DFT results

compound  space group  theory  result
Al3NbTi2  Cmmm  HSEsol+SOC  theoretical band-gap energy 0.00 eV
Sb4SnY3  Pm-3m  PBEsol  compression modulus 62 GPa
BPt2  P63/mmc  PBEsol  atomic volume 12.6 Å^3/atom
C2In2TiZr3  P3m1  PET-MAD-S 1.6 (machine-learned potential)  Hill-averaged shear modulus GH 76.69 GPa; Young's modulus (Voigt–Reuss–Hill average) 183.7 GPa; C11 225.5 GPa; C12 51.90 GPa; C13 45.01 GPa; C33 181.3 GPa